Computed values

Task: estimate the HSE06 result for V3W(PO4)6 [P1, triclinic].
Answer: max abs(m) in V atomic spheres 0.80 μ_B